Calculated properties

monoclinic AsOF in P2₁, #4, +1% (010) biaxial strain, out-of-plane dimension fixed by PBEsol+D3(BJ) -> theoretical band gap 3.79 eV
CuAgZnBr4 in P1, P1 order with 50% unlike pairs by OFR2 -> theoretical band gap 1.39 eV
monoclinic MnAuSe₄ in P2/m, #10, all spins aligned parallel by HSE06 hybrid DFT -> theoretical band gap 0.00 eV
hexagonal Cu₂InGaO₄ in P6̄m2, #187 by DD-r²SCANH -> theoretical band gap 2.30 eV
MgPbMn2Te4 in R3m by HSE06 hybrid DFT (remark: not the ground state) -> theoretical band gap 1.42 eV
orthorhombic Na₄C₄P₃N in Pmm2, #25 by mBJ -> theoretical band gap 3.09 eV
tetragonal Hf₂FeNi₉ in P4/mmm, #123 by r²SCAN+rVV10 -> theoretical band gap 0.00 eV
TaCrIr6 in P4/mmm by MS0 -> theoretical band gap 0.00 eV
MgCdS2 in P3m1 by MS1 -> theoretical band gap 2.52 eV
tetragonal Al₂O in I4₁/amd, #141 by DFT (PBEsol) -> theoretical band gap 0.00 eV
cubic Ba₂FePbO₆ in Fm3̄m, #225, at p = 3 GPa by HSE12s (remark: not the ground state) -> theoretical band gap 0.00 eV
monoclinic RhSb₂ in P2₁/c, #14 by HSE06 hybrid DFT (remark: doubtful: the gap is so narrow that the bands may be crossed or inverted) -> theoretical band gap 0.13 eV
cubic Cs₂SeI₆ in Fm3̄m, #225 by HSE06 hybrid DFT -> theoretical band gap 1.54 eV
ε-Co₃N, under biaxial strain of -1.6% in the (101̄0) plane by HSE06 hybrid DFT -> theoretical band gap 0.00 eV
tetragonal BaSrFe₂O₆ in P4/mmm, #123, shear strain of +2.25% between the [001] and [100] directions by HSE06 hybrid DFT -> theoretical band gap 0.00 eV
FeCl₂, freestanding sheet, constrained to the CuCl₂ lattice by DFT-LDA -> theoretical band gap 0.00 eV
rhombohedral Sb₂Te₃ in R3̄m, #166 by DFT-LDA -> theoretical band gap 0.00 eV; vs experimental value: Sb2Te3 (phase not stated): band gap 0.3 eV (thermal gap, slowly crystallized samples; zero gap also reported)
tetragonal LiNbO₃ in P4mm, #99 by HSE06 hybrid DFT -> theoretical band gap 3.49 eV; vs experimental value: LiNbO3 (R3c): band gap 4.19 eV (ultraviolet reflectivity)
triclinic CdAuF₅ in P1̄, #2, -2.25% (001) biaxial strain, out-of-plane dimension fixed by evGW0@r²SCAN -> theoretical band gap 6.53 eV
tetragonal Al₂GaP₂As in I4mm, #107, under biaxial strain of +1% in the (110) plane by DFT (PBEsol) -> theoretical band gap 0.00 eV
WMoO₆, freestanding sheet, -0.8% in-plane biaxial strain by DFT (PBEsol) -> theoretical band gap 1.04 eV
orthorhombic Sr₄SeTe₃ in Cmmm, #65, -2.4% uniaxial deformation along [100] by GLLB-SC -> theoretical band gap 3.45 eV
monoclinic CoCl₃ in C2/m, #12 by r²SCAN+rVV10 (remark: doubtful: two programs disagree under rev-vdW-DF2) -> theoretical band gap 1.56 eV
La8Y2Sb2SeS3 in C2/m by HISS -> theoretical band gap 0.00 eV